DFT results

With r²SCAN, we obtain for Sr2ZnSbP (Cmc2_1, orthorhombic) a high-frequency dielectric constant ε∞ (r2SCAN) of 8.62.
With phonons alone in r2SCAN, at 300 K, we obtain for Hf2Nb2C3 (R-3m, rhombohedral) a r2SCAN electron mean free path at 300 K of 10.1 nm.
Calculations on ScAl3N4 (Cm) with r²SCAN yield a LTC in the direction of easiest heat flow at 300 K from the phonon Boltzmann equation at the r2SCAN level of 108.72 W/m-K.
Calculations on cubic antiperovskite Sr3SbN with phonons at Γ and the response to a field (r2SCAN+rVV10) yield an AMSET input static dielectric constant ε0 of 27.4 and an effective PO phonon energy ħω_PO of 32 meV.